Computed values

Ga3Rh2RuSc3 in P-62m by r2SCAN meta-GGA → a 7.303 Å, c-axis lattice parameter 3.204 Å, calculated density 7.303 g cm⁻³, average nearest-neighbour interatomic distance 2.663 Å, shortest interatomic contact 2.582 Å
Ca3Ni4In4 in I-43m, (001) surface, 11.5 Å film by HISS → workfunction 4.09 eV
CsCl-type CuGd(1 1 0) surface, 14.6 Å thick by HSE06 hybrid DFT (remark: doubtful: it includes the strain energy of another functional's geometry) → surface energy σ 0.94 J/m^2
Ru3Ir2Co in P-3m1, Pt substituting for Ir, 12.5% Pt by DFT (PBEsol) → mean density of states in a window of roughly ±0.4 eV centred on EF 1.108 states/eV per atom, spin polarization near EF -4.56 %, total spin moment per cell 4.43 μB, largest local magnetic moment (spin contribution) 1.240 μB